{"formula": "MoBeSi", "sg": "Pnma", "xc": "DFT-r2SCAN", "shear modulus μ [GPa]": 118, "elastic modulus (E) [GPa]": 295}
{"formula": "La5Ni11", "sg": "R3m", "case": "interstitial C", "xc": "DFT-r2SCAN", "single-atom carbon binding energy in the host [eV]": 0.65, "ΔV on adding one C atom [Å3]": 21.9, "change in total magnetic moment of the cell on adding one C atom [μB]": 0.00}